DFT results

We ran PBEsol on the neutral point defect H$_\text{i}$ in GeSi$_{3}$C$_{3}$Sn [R3m, No. 160] (32-site supercell, all Δμ = 0 relative to the elemental phases) and found that its energy of formation is 0.37 eV. We ran PBEsol on the neutral point defect S$_\text{Cu}$ (next to 2 O) in Cu$_{8}$O$_{3}$S [P$\bar{4}$2m, No. 111] (24-site supercell, all Δμ = 0 relative to the elemental phases) and found that its energy of formation is 1.02 eV. We ran PBE on a neutral Cu vacancy in PtCuAl3 [P3m1] (30-atom cell, from the pure elements) and found that its energy of formation is 0.82 eV. When the neutral point defect Ga$_\text{As}$ in CuAu-ordered Ga$_{0.5}$Al$_{0.5}$As [P$\bar{4}$m2, No. 115] (32-site supercell, all Δμ = 0 relative to the elemental phases) is calculated with MACE-MPA-0+D3(BJ) (machine-learned potential), the energy of formation is 1.75 eV. When the neutral point defect N$_\text{i}$ in TiHfN [Cmmm, No. 65] (24-site supercell, all Δμ = 0 relative to the elemental phases) is calculated with WC (remark: doubtful: it includes the strain energy of another functional's geometry), the energy of formation is -3.72 eV. When the neutral point defect Ge$_\text{C}$ in Si$_{2}$CGe [R3m, No. 160] (28-site supercell, all Δμ = 0 relative to the elemental phases) is calculated with MACE-MPA-0 (machine-learned potential), the energy of formation is -0.10 eV. We ran PET-OMat-S (machine-learned potential) on the neutral point defect Si$_\text{Ge}$ (next to 4 Ge) in ordered Ge$_{0.4}$Si$_{0.6}$ [Cm, No. 8] (Si-rich limit, 30-atom supercell) and found that its energy of formation is 0.05 eV. We ran PBEsol on a neutral Ge vacancy in Si3C2Ge [P3m1] (24-atom cell, from the pure elements) and found that its energy of formation is -1.02 eV.